compound; symmetry; functional; average volume per atom [A^3/atom]
Mg2BaAs2; I4/mmm; r2SCAN; 26